TiRhCuSn in F-43m by vdW-DF2 → ΔE_f -0.28 eV atom⁻¹
TiRu₅ in No. 189 by PET-OMAD-S (machine-learned potential) → ΔE_f -0.13 eV atom⁻¹
CsNaSe in No. 187 by DFT (r2SCAN) → ΔE_f -1.23 eV atom⁻¹
Ta2NbSi2 in P4/mbm by r²SCAN+SOC → ΔE_f -0.62 eV atom⁻¹
AlSnTe₃ in No. 162 by rVV10 → ΔE_f -0.19 eV atom⁻¹
K₃NaH₂O₂Cl₂ in No. 6 by DFT (r2SCAN) → ΔE_f -1.73 eV atom⁻¹
Ga₄N₃Sb in No. 6 by hybrid DFT (HSE06) → ΔE_f -0.06 eV atom⁻¹
Cu2CaGeSe4 in I-42m by DFT (LDA) (remark: doubtful: it includes the strain energy of another functional's geometry) → ΔE_f -0.59 eV atom⁻¹
magnesium polonide (MgPo) in No. 216 by DFT (r2SCAN) → ΔE_f -0.78 eV atom⁻¹
TiHfNiAu in No. 99 by r²SCAN-L → ΔE_f -0.37 eV atom⁻¹
RuIr₃ in No. 47 by hybrid DFT (HSE06) (remark: doubtful: it includes the strain energy of another functional's geometry) → ΔE_f -0.02 eV atom⁻¹
YHfPt4Zn2 in P-6m2 by DFT (r2SCAN) → ΔE_f -1.00 eV atom⁻¹